Computed values

NbWTi2O8 [Pm], neutral Ti vacancy (site 1 of 2), 24-atom cell | LDA | DOS near EF (about ±0.4 eV) 0.168 states/eV per atom